Formula & Case & Functional & Remark & Result \\
\hline
adsorbed CH2CHCHCH on Ru(10-15) & - & optB88-vdW//rev-vdW-DF2 & the same calculation in rev-vdW-DF2 missed its lab check & formation energy (against CH4(g) and H2(g)) 2.73 eV \\
NH2 on Mo(110) with 4.5 preadsorbed N(CH3)2 per nm² & supercell area of 1.12 nm² & RPBE//rev-vdW-DF2 & the same calculation in rev-vdW-DF2 missed its lab check on clean surfaces; the layer rearranges into a higher form than its reference, and a lower one may exist & formation energy (against NH3(g) and H2(g)) -0.05 eV; change in adsorption energy from the clean surface (positive if weaker) 0.69 eV \\
interstitial O in amorphous InGaZnO4 of low density (5.24 g/cm³) & at a site where it rests at charge 0 as a peroxide ion, with O bonded to Ga at 1.86 Å, In at 2.18 Å, and O bonded to Zn at 2.02 Å, In at 2.18 Å, Fermi level at the conduction band minimum, against ½O2 & HISS & a learned potential made the glass; not checked against measurements, and a related check on crystals missed; one site in one model & formation energy (charge 0) 0.75 eV; formation energy (charge -2) -1.72 eV \\
SiH3 adsorbed on Si-terminated C54 TiSi2(111) with 15.4 × 10¹⁴ atoms/cm² of predeposited Si & supercell area of 1.36 nm² & optB88-vdW//rev-vdW-DF2 & the same calculation in rev-vdW-DF2 missed its lab check on clean surfaces; the surface itself rearranges; the layer rearranges into a lower form than its reference; the layer is metastable & formation energy (against SiH4(g) and H2(g)) -1.17 eV; change in adsorption energy from the clean surface (positive if weaker) -0.82 eV \\
CH adsorbed on Si-terminated PtSi(011) (axes b < a < c) & - & rev-vdW-DF2 & this method missed its lab check; the surface itself rearranges & formation energy (against CH4(g) and H2(g)) 2.04 eV \\
adsorbed CHNCH on Ir(111) & - & optB88-vdW//rev-vdW-DF2 & the same calculation in rev-vdW-DF2 missed its lab check & formation energy (against CH4(g), NH3(g) and H2(g)) 2.85 eV \\
atomic Mo adsorbed on Mo/Si-terminated tetragonal MoSi2(110) & - & rev-vdW-DF2 & this method missed its lab check & formation energy (against Mo(s)) 1.89 eV \\
Rh(CH3C(O)CHC(CH2)O)(acac)2 adsorbed on Rh(111) precovered with 15.9 Si per nm² & 1.57 nm² cell, acac: acetylacetonate & optB88-vdW//rev-vdW-DF2 & the same calculation in rev-vdW-DF2 missed its lab check on clean surfaces & formation energy (against Rh(s), CH4(g), H2O(g) and H2(g)) 13.88 eV \\